Calculated properties

We ran optB86b-vdW on r2SCAN geometries on dissolved Mo in Ta₂N [P3̄1m] (rich limits from the elemental reference phases or the onset of spontaneous vacancy formation, neglecting secondary compound phases) (remark: the same calculation in r2SCAN missed its lab check) and found that its Ta-rich equilibrium activation enthalpy of diffusion via V_Ta, with its most stable site as the zero of energy is 5.99 eV and its activation energy for Ta-vacancy-mediated diffusion at equilibrium under N-rich conditions, referenced to the most stable site is 4.44 eV.